Calculations on a 5-layer stack of BN in Ab Bc Ab Ba Cb stacking (sites lettered from the bottom, anions in capitals) with r2SCAN+rVV10 (remark: not checked against measurements) yield an areal binding energy per interlayer interface of 21.48 meV/Å², an electrostatic potential step Δφ across the slab (vacuum above minus below) of -125.3 mV and an out-of-plane 2D polarization (positive upward) of -1.109 pC/m. With optB86b-vdW, we obtain for a stack of α-In2Se3 (fourfold side up), α-In2Se3 (fourfold side down) and α-In2Se3 (fourfold side down) (bottom to top) in AcBbA CbBaC AbBcA stacking (stacking notation starts at the bottom, capitals mark anions) (remark: not checked against measurements; rough, as the gap is nearly or fully closed) an areal binding energy per interlayer interface of 19.70 meV/Å², an electrostatic potential step Δφ across the slab (vacuum above minus below) of -635.5 mV and an out-of-plane 2D polarization (positive upward) of -5.627 pC/m. With LDA, we obtain for a stack of α-In2Se3-type Ga2Se3 (fourfold side down), α-In2Se3-type Ga2Se3 (fourfold side up) and α-In2Se3-type Ga2Se3 (fourfold side up) (bottom to top) in AbBcA BaCcB CbAaC stacking (sites lettered from the bottom, anions in capitals) (remark: not checked against measurements; rough, as the gap is nearly or fully closed; the LDA lacks long-range dispersion) an areal binding energy per interlayer interface of 10.16 meV/Å². Calculations on AP-stacked bilayer HfSe₂ along the sliding path from AbC AcB to AbC BaC (stacking notation starts at the bottom, capitals mark anions) with LDA (remark: not checked against measurements; the LDA lacks long-range dispersion) yield a binding energy between the layers of 11.67 meV/Å². With r2SCAN+rVV10, we obtain for bilayer MoSe₂ (0° twist, sliding from AbA BcB to AbA CaC) (stacking notation starts at the bottom, capitals mark anions) (remark: not checked against measurements) a binding energy between the layers of 21.20 meV/Å², a potential energy barrier for sliding one layer over the other of 15.13 meV per unit cell, a sliding barrier per area ΔE/A of 1.603 meV/Å², an interlayer shear strength of 426 MPa, a single-layer 2D elastic constant C11 of 121.0 N/m and a single-layer 2D elastic constant C12 of 28.0 N/m. Calculations on a bilayer of α-In2Se3-type In2S3 (fourfold side down) on α-In2Se3-type In2S3 (fourfold side up) sliding from AcBbA BcCaB to AcBbA CaAbC stacking (stacking notation starts at the bottom, capitals mark anions) with optB86b-vdW (remark: not checked against measurements; a layer's own planes slip at some shifts, so it may keep its form only by symmetry; sensitive to the choice of valence shells) yield a binding energy between the layers of 18.97 meV/Å² and an interlayer shear strength of 340 MPa. Calculations on an AbA BcB CaC AbA homostructure of 4 WS₂ monolayers (stacking notation starts at the bottom, capitals mark anions) with LDA (remark: not checked against measurements; the LDA lacks long-range dispersion) yield an areal binding energy per interlayer interface of 12.11 meV/Å². Calculations on a 4-layer stack of GaSe in AbbA BccB CaaC AbbA stacking (sites lettered from the bottom, anions in capitals) with r2SCAN+rVV10 (remark: not checked against measurements) yield an areal binding energy per interlayer interface of 15.01 meV/Å², an electrostatic potential step Δφ across the slab (vacuum above minus below) of -52.9 mV and an out-of-plane 2D polarization (positive upward) of -0.468 pC/m. With optB86b-vdW, we obtain for an antiparallel bilayer of SnSe2 sliding from AbC AcB to AbC BaC stacking (at -2% biaxial strain, sites lettered from the bottom, anions in capitals) (remark: not checked against measurements; sensitive to the choice of valence shells) a binding energy between the layers of 21.28 meV/Å², a potential energy barrier for sliding one layer over the other of 21.08 meV per unit cell, a sliding barrier per area ΔE/A of 1.727 meV/Å² and an interlayer shear strength of 402 MPa. With LDA, we obtain for a 5-layer stack of MoS2 in AbA BcB CaC AbA BaB stacking (stacking notation starts at the bottom, capitals mark anions) (remark: not checked against measurements; the LDA lacks long-range dispersion) an areal binding energy per interlayer interface of 12.67 meV/Å². With optB86b-vdW, we obtain for the MoS₂(1L)/Ga₂S₃(1L) stack (polar Ga₂S₃, α-In₂Se₃ prototype) ((2×2)/(√3×√3)R30° supercell, polar layer strained to match, polarization pointing toward MoS₂ on its tetrahedral side) (remark: not checked against measurements) a binding energy between the layers of 18.30 meV/Å², an interlayer distance between facing atomic planes of 3.360 Å and a ΔV (vacuum above minus vacuum below) of 1.303 V. Calculations on a 4-layer stack of H-MoTe2 in AbA CaC AbA BcB stacking (stacking notation starts at the bottom, capitals mark anions) with r2SCAN+rVV10 (remark: not checked against measurements) yield an areal binding energy per interlayer interface of 21.57 meV/Å², an electrostatic potential step Δφ across the slab (vacuum above minus below) of -53.3 mV and an out-of-plane 2D polarization (positive upward) of -0.472 pC/m. Calculations on an antiparallel bilayer of PtS2 on GaS sliding from AbbA BaC to AbbA CbA stacking (stacking written from the bottom layer up, anion sites capitalized, lattice mismatch fully accommodated by strain) with optB86b-vdW (remark: not checked against measurements; sensitive to the choice of valence shells) yield an interlayer binding energy (in AbbA CbA stacking) of 20.79 meV/Å², a sliding barrier (out of AbbA CbA stacking) of 21.11 meV per unit cell, a sliding barrier per area (out of AbbA CbA stacking) of 1.916 meV/Å², a sliding barrier (out of AbbA BaC stacking) of 12.52 meV per unit cell and a peak interlayer shear stress (out of AbbA CbA stacking) of 464 MPa. With LDA, we obtain for a 5-layer stack of WSe2 in AbA BcB AbA CaC AcA stacking (sites lettered from the bottom, anions in capitals) (remark: not checked against measurements; the LDA lacks long-range dispersion) an areal binding energy per interlayer interface of 12.69 meV/Å². Calculations on a bilayer of WSSe (S-W-Se from the bottom) sliding from AbA BcB to AbA CaC stacking (sites lettered from the bottom, anions in capitals) with optB86b-vdW (remark: not checked against measurements; sensitive to the choice of valence shells) yield an interlayer binding energy (in AbA BcB stacking) of 25.18 meV/Å², a sliding barrier (out of AbA BcB stacking) of 18.68 meV per unit cell, a sliding barrier per area (out of AbA BcB stacking) of 2.065 meV/Å², an energy barrier along the sliding pathway from the AbA CaC-stacked structure of 11.72 meV per unit cell and a peak interlayer shear stress (out of AbA BcB stacking) of 532 MPa. With rev-vdW-DF2, we obtain for a bilayer of MoSSe (S-Mo-Se from the bottom) on MoSSe (Se-Mo-S from the bottom) sliding from AbA BcB to AbA CaC stacking (sites lettered from the bottom, anions in capitals) (remark: not checked against measurements; sensitive to the choice of valence shells) a binding energy between the layers of 22.72 meV/Å², a potential energy barrier for sliding one layer over the other of 17.74 meV per unit cell, a sliding barrier per area ΔE/A of 1.966 meV/Å² and an interlayer shear strength of 534 MPa. With r2SCAN+rVV10, we obtain for a bilayer of H-MoSTe (Te-Mo-S from the bottom) on WSe2 sliding from AbA BcB to AbA CaC stacking (stacking written from the bottom layer up, anion sites capitalized, lattice mismatch fully accommodated by strain) (remark: not checked against measurements) an interlayer binding energy for AbA CaC stacking of 21.56 meV/Å², an energy barrier along the sliding pathway from the AbA CaC-stacked structure of 16.07 meV per unit cell, an interlayer slip barrier per unit area from the AbA CaC-stacked structure of 1.679 meV/Å², a sliding barrier (out of AbA BcB stacking) of 10.69 meV per unit cell and a maximum interlayer shear stress τ_max (from AbA CaC stacking) of 419 MPa. With r2SCAN+rVV10, we obtain for monolayer BN on a polar monolayer of α-In2Se3-type Al2Se3 (√7×√7 on √3×√3 cells, rotated by 11°, the polar layer strained to fit, the polar layer's dipole towards BN, which lies on its fourfold side) (remark: not checked against measurements) a binding energy between the layers of 14.01 meV/Å², an interlayer distance between facing atomic planes of 3.520 Å, a ΔV (vacuum above minus vacuum below) of 1.983 V and an electron transfer to BN from the polar layer of -4.14 ×10¹² cm⁻². With optB86b-vdW, we obtain for a bilayer of WSSe (S-W-Se from the bottom) on MoSe2 sliding from AbA BaB to AbA CbC stacking (stacking written from the bottom layer up, anion sites capitalized, lattice mismatch fully accommodated by strain) (remark: not checked against measurements; sensitive to the choice of valence shells) an interlayer binding energy for AbA BaB stacking of 25.00 meV/Å², an energy barrier along the sliding pathway from the AbA BaB-stacked structure of 22.79 meV per unit cell, an interlayer slip barrier per unit area from the AbA BaB-stacked structure of 2.477 meV/Å², an energy barrier for sliding out of the AbA CbC configuration of 5.97 meV per unit cell and a maximum interlayer shear stress τ_max (from AbA BaB stacking) of 547 MPa. Calculations on the MoSe₂(1L)/Ga₂Se₃(1L) stack (polar Ga₂Se₃, α-In₂Se₃ prototype) (2×2 top layer, 30° interlayer rotation, √3×√3 polar bottom layer strained to fit, its intrinsic dipole pointing away from MoSe₂ above its sixfold side) with r2SCAN+rVV10 (remark: not checked against measurements) yield a binding energy between the layers of 15.62 meV/Å², an interlayer distance between facing atomic planes of 3.500 Å, a ΔV (vacuum above minus vacuum below) of -1.225 V and an electron transfer to MoSe₂ from the polar layer of -0.77 ×10¹² cm⁻². With LDA, we obtain for AP-stacked bilayer SnS₂ along the sliding path from AbC AcB to AbC BaC (stacking notation starts at the bottom, capitals mark anions) (remark: not checked against measurements; the LDA lacks long-range dispersion) a binding energy between the layers of 10.85 meV/Å². With LDA, we obtain for a 3-layer stack of InSe in AbbA BccB CbbC stacking (sites lettered from the bottom, anions in capitals) (remark: not checked against measurements; the LDA lacks long-range dispersion) an areal binding energy per interlayer interface of 10.05 meV/Å². With LDA, we obtain for a 3-layer stack of MoSi2N4 in AbBcBbA CaAbAaC AbBcBbA stacking (sites lettered from the bottom, anions in capitals) (remark: not checked against measurements; the LDA lacks long-range dispersion) an areal binding energy per interlayer interface of 9.09 meV/Å². With r2SCAN+rVV10, we obtain for the GaS(1L)/Ga₂S₃(1L) stack (polar Ga₂S₃, α-In₂Se₃ prototype) (1×1 overlayer on a 1×1 polar substrate strained to fit, tetrahedral side up, substrate P↑ (toward GaS)) (remark: not checked against measurements) a binding energy between the layers of 15.75 meV/Å², an interlayer distance between facing atomic planes of 3.190 Å, a ΔV (vacuum above minus vacuum below) of 1.600 V and an electron transfer to GaS from the polar layer of 0.03 ×10¹² cm⁻². Calculations on an antiparallel bilayer of boron phosphide on MoS2 sliding from AbA Ba to AbA Cb stacking (stacking written from the bottom layer up, anion sites capitalized, lattice mismatch fully accommodated by strain) with optB86b-vdW (remark: not checked against measurements; sensitive to the choice of valence shells) yield an interlayer binding energy (in AbA Cb stacking) of 25.49 meV/Å², a sliding barrier (out of AbA Cb stacking) of 28.65 meV per unit cell, a sliding barrier per area (out of AbA Cb stacking) of 3.257 meV/Å², a sliding barrier (out of AbA Ba stacking) of 0.31 meV per unit cell and a peak interlayer shear stress (out of AbA Cb stacking) of 601 MPa. With rev-vdW-DF2, we obtain for an antiparallel bilayer of GaS sliding from AbbA BaaB to AbbA CbbC stacking (sites lettered from the bottom, anions in capitals) (remark: not checked against measurements; sensitive to the choice of valence shells) an interlayer binding energy (in AbbA CbbC stacking) of 15.73 meV/Å², a sliding barrier (out of AbbA CbbC stacking) of 13.21 meV per unit cell, a sliding barrier per area (out of AbbA CbbC stacking) of 1.177 meV/Å², a sliding barrier (out of AbbA BaaB stacking) of 12.60 meV per unit cell and a peak interlayer shear stress (out of AbbA CbbC stacking) of 295 MPa. With rev-vdW-DF2, we obtain for an antiparallel bilayer of HfS2 sliding from AbC AcB to AbC BaC stacking (at -4% biaxial strain, sites lettered from the bottom, anions in capitals) (remark: not checked against measurements; sensitive to the choice of valence shells) a binding energy between the layers of 19.79 meV/Å², a potential energy barrier for sliding one layer over the other of 10.91 meV per unit cell, a sliding barrier per area ΔE/A of 1.045 meV/Å² and an interlayer shear strength of 261 MPa. Calculations on a bilayer of α-In2Se3-type Ga2S3 (fourfold side down) on α-In2Se3-type Ga2S3 (fourfold side up) sliding from AcBbA BaAcB to AcBbA CbBaC stacking (sites lettered from the bottom, anions in capitals) with rev-vdW-DF2 (remark: not checked against measurements; sensitive to the choice of valence shells) yield an interlayer binding energy (in AcBbA CbBaC stacking) of 16.02 meV/Å² and a peak interlayer shear stress (out of AcBbA CbBaC stacking) of 327 MPa. Calculations on monolayer BN on a polar monolayer of α-In2Se3-type In2Te3 (√3×√3 on 1×1 cells, rotated by 30°, the polar layer strained to fit, the polar layer's dipole away from BN, which lies on its sixfold side) with rev-vdW-DF2 (remark: not checked against measurements) yield a binding energy between the layers of 14.18 meV/Å², an interlayer distance between facing atomic planes of 3.560 Å and a ΔV (vacuum above minus vacuum below) of -0.612 V. With optB86b-vdW, we obtain for a parallel bilayer of SnS2 on HfS2 sliding from AbC AbC to AbC BcA stacking (sites lettered from the bottom, anions in capitals, strained to a common lattice) (remark: not checked against measurements; sensitive to the choice of valence shells) an interlayer binding energy (in AbC AbC stacking) of 20.86 meV/Å², a sliding barrier (out of AbC AbC stacking) of 22.49 meV per unit cell, a sliding barrier per area (out of AbC AbC stacking) of 1.961 meV/Å², a sliding barrier (out of AbC BcA stacking) of 7.07 meV per unit cell and a peak interlayer shear stress (out of AbC AbC stacking) of 403 MPa.